DFT results

- β-Si3N4(0001) with 6.0 OH and 6.0 NH per nm², carrying the product of O-H* + Mo(C6H6)2 → O-Mo(C6H6)(C6H6·H)*, reaction Mo(C6H6)(C6H6·H)* + H2 → Mo(C6H6·H)(H2)* + C6H6 (with the co-reactant's H-H bond parted), lateral cell area: 1.50 nm²: r2SCAN+rVV10 (remark: the slab has a lower form) length of the new Mo-H bond in the product 1.67 Å
- dried amorphous SiO2, with strained, exposed Si and 1.4 free OH per nm², bis(ethylcyclopentadienyl)ruthenium adsorbed on a full inhibitor layer of aniline (bound by aniline → C6H6N* + H*; 1.4 per nm²), 1.45 nm² cell: r2SCAN+rVV10 (remark: not checked against measurements; one patch of a glass that a learned potential made; the slab has a lower form) molecular ΔE_ads (negative for binding) -0.97 eV